Computed values

Formula  Method  Remark  Result
lanthanum oxyorthosilicate (100) (P21/c) with a Nb2B3(010) (Cmcm) overlayer  r2SCAN+rVV10  this method failed a lab check: work of separation  separation work 1.85 J m-2
calcium hydride chloride (001) (P4/nmm) with a cobalt monosilicide (100) (P213) overlayer  r2SCAN+rVV10  this method failed a lab check: work of separation  separation work 0.344 J m-2
Si2CN4(100) (Aea2) with an yttrium hexaboride (110) (Pm-3m) overlayer  r2SCAN+rVV10  this method failed a lab check: work of separation  separation work 1.62 J m-2
P63/mmc YCuO2(10-10) on Pnma GeS(100)  r2SCAN+rVV10  -  separation work 0.518 J m-2; d_min (film–substrate) 2.09 Å; interface dipole (ID) -0.331 eV